DFT results

| compound | system | functional | remark | core-level Hf 4f7/2 binding-energy shift (relative to the substrate's own line) [eV] |
|---|---|---|---|---|
| bare m-HfO2(001) surface | surface Hf atom (bonded to 5 O, and to F of the adsorbate; 0.9 Å below the adsorbate-free surface's top heavy atom) beside intact adsorbed WF6, 0.95 nm⁻² coverage | HSE06 ΔSCF on r²SCAN+rVV10 geometries | its lab check passed, but had no case like this; the surface is metastable, as it has a lower form; at best metastable, as a reacted form is lower; a bond of the surface opens; less sure for a transition metal in a compound | 0.15 |